DFT results

NiPtPd2S8 in No. 12; r²SCAN+D3(BJ); ΔE_mix vs. R-3m Pt3NiS8 and R-3m Pd3NiS8: -0.239 meV atom⁻¹